First-principles data

crystal	space group	system	functional	remark	result
SrRbCl2Br	P4/mbm	(100) slab, 7.6-Å-thick slab	GW (G0W0@r2SCAN)	doubtful	calculated smallest valence-to-conduction band gap at the same k-point 7.991 eV
Zr2Ni2GeSb	I-42d	-	r2SCAN+rVV10	-	enthalpy of formation -0.8 eV per atom
Ru3Pd5Cr	Imm2	-	MACE-MPA-0 (machine-learned potential)	-	enthalpy of formation 0.1 eV per atom
SnCa2Ba	Cmcm	-	PBEsol	-	elastic-constant Debye temperature T_D 183.2 K
Sc4Hf3ZrN8	R-3m	neutral Zr-on-Hf antisite, 32-atom cell, from the pure elements	PET-OMAD-S (machine-learned potential)	-	defect formation enthalpy ΔH_f 0.1 eV
CdB2GeO6	R-3	point defect Bi_Cd, 1 in every 4 substituted	LDA	-	calculated widest gap in the density of states around E_F 3.400 eV; calculated gap between the highest occupied and lowest unoccupied levels 0.000 eV
tungsten(VI) oxide (WO3)	P4/nmm	vanadium dopant on a W site, 1 in every 8 substituted	r2SCAN	doubtful	net spin magnetization integrated over the cell 0.117 μB; largest on-site spin moment 0.052 μB
Ti3ScAs2	I4mm	point defect As_Ti× (5-fold site), 30-atom simulation cell	r2SCAN	-	density of states within about 0.4 eV of the Fermi energy 0.802 states/eV per atom
KBO2	R-3c	Sn substituting for B, 1 in 12	DD-r2SCANH	-	calculated gap between the highest occupied and lowest unoccupied levels 4.617 eV; net spin magnetization integrated over the cell 1 μB; largest on-site spin moment 0.293 μB
Ba4GeBr4	C2/m	(110) slab, 13.5-Å-thick slab	PBEsol	-	γ_surf 0.4 J/m²
Ni2CaSiAs	I4mm	point defect Ga_As, 1 in every 5 substituted	r2SCAN	-	density of states within about 0.4 eV of the Fermi energy 0.582 states/eV per atom
ZrIr	Cmcm	-	HSE06	-	density of states within about 0.2 eV of the Fermi energy 0.277 states/eV per atom
clinopyroxene ZnCaGe2O6	-	(001) slab, 10.5-Å-thick slab	LDA	doubtful: it includes the strain energy of another functional's geometry	γ_surf 1.1 J/m²
SnPt3	P6_3/mmc	(10-10) slab, 9.8-Å-thick slab	r2SCAN+SOC	doubtful: it includes the strain energy of another functional's geometry	γ_surf 1.2 J/m²
ZrScN2	R-3m	point defect O_N, 1 in every 14 substituted	HSE06	-	substitutional energy -1.7 eV
Zn4Ca5Ge	-	film with its surfaces parallel to the (110) planes, thickness ≈ 10 Å, indices referred to the ordered cell, Sr substituted for the outermost Ca	mBEEF	-	calculated energy gap 0.0 eV
silver thiophosphate (Ag3PS4)	Pmn2_1	point defect In_Ag (site 1 of 2), 1 in every 12 substituted	PBEsol	-	substitutional energy 0.1 eV
PdTa	P4/nmm	point defect As_Pd, 1 in every 16 substituted	r2SCAN	-	substitutional energy 0.6 eV
Cr2CaB6	Immm	point defect v_B× (site 1 of 2), 27-atom cell, chemical potentials of the pure elements	LDA	doubtful: it includes the strain energy of another functional's geometry	defect formation enthalpy ΔH_f 1.9 eV
Mn2GaGe	I4mm	(110) surface, 5.7 Å film	PBEsol	doubtful	net magnetization 0.0 Bohr magnetons per atom
CuNi3CaB	P6/mmm	point defect Ag_Cu, 1 in every 6 substituted	HSE06	doubtful: it includes the strain energy of another functional's geometry	substitutional energy 0.2 eV
NiRuMoW	Pmm2	point defect Ti_Mo, 1 in every 8 substituted	r2SCAN+rVV10	-	density of states within about 0.4 eV of the Fermi energy 0.901 states/eV per atom
ordered InP0.5As0.5	Cm	point defect v_In× (site 2 of 8), 32-atom simulation cell	N12	-	calculated widest gap in the density of states around E_F 0.229 eV; calculated gap between the highest occupied and lowest unoccupied levels 0.000 eV
W3Mo2S6Se4	Cm	sheet, 1 layer	r2SCAN+rVV10	-	IP 5.8 eV
Al4Ir3Ru3Ti2	Imm2	point defect Al_Ru× (site 2 of 3), 24-atom simulation cell	r2SCAN	-	density of states within about 0.4 eV of the Fermi energy 0.187 states/eV per atom
AgNbHf	P4/nmm	-	OFR2	-	density of states within about 0.2 eV of the Fermi energy 0.798 states/eV per atom
Ga4Ru4Ca3	I-43m	point defect v_Ca×, 33-atom simulation cell	optB88-vdW	-	density of states within about 0.4 eV of the Fermi energy 0.730 states/eV per atom
ordered In0.375Ga0.5Al0.125N	R3m	point defect In_i×, 48-atom simulation cell	HSE06	-	calculated widest gap in the density of states around E_F 0.610 eV; calculated gap between the highest occupied and lowest unoccupied levels 0.000 eV
BiAgSr2	Fm-3m	-	MACE-MPA-0 (machine-learned potential)	-	enthalpy of formation -0.6 eV per atom
ordered Sn0.125Ge0.625Si0.25	Pmm2	point defect Pb_Sn, 1 in every 4 substituted	MS0	doubtful: it includes the strain energy of another functional's geometry	substitutional energy 0.6 eV
SnZrO4	C2/c	(001) slab, 5.7-Å-thick slab	HSE06	-	calculated energy gap 3.4 eV
AlIrTcTa	F-43m	(110) slab, 8.7-Å-thick slab	rev-vdW-DF2	-	density of states within about 0.2 eV of the Fermi energy 0.557 states/eV per atom